Calculated properties

- adsorbate-free Cu (111) facet, O atom (bonded to C; O-C 1.14 Å; one of 2 alike) of intact adsorbed Co2(CO)8, coverage 1.14 per nm²: r2SCAN ΔSCF on r2SCAN+rVV10 geometries (remark: not checked against measurements; at best metastable, as a reacted form is lower; a charge-transfer final state, so the main line may lie higher) ΔE_B(O 1s) + Φ(adsorbate-free surface), relative to the average over 6 O bonded to C in gaseous Co2(CO)8 -1.87 eV, final-state (screening) part of the O 1s shift (relative to O bonded to C in gaseous Co2(CO)8, a mean over 6 such atoms, after adding the adsorbate-free surface's work function) -1.89 eV
- Ag adatom on Ru(10-10): transition-state theory on PBEsol (remark: the same calculation in r2SCAN+rVV10 missed its lab check on barriers) adatom hop rate per path along the easy diffusion direction at 25 °C 6e+09 s⁻¹, adatom hop rate per path along the easy diffusion direction at 100 °C 2.2e+10 s⁻¹, adatom hop rate per path along the easy diffusion direction at 250 °C 9.4e+10 s⁻¹